hexagonal thallous fluoride [P63/mmc] | PET-MAD-S 1.6 (machine-learned potential) (remark: doubtful: it includes the strain energy of another functional's geometry) | energy per atom referenced to the Pbcm structure: 84.43 meV/atom